Calculated properties

FeWB(103) slab (Pnma) | r2SCAN | surface energy 3.34 J m⁻²
spinel zinc thioaluminate(311) slab | r2SCAN | surface energy 0.69 J m⁻²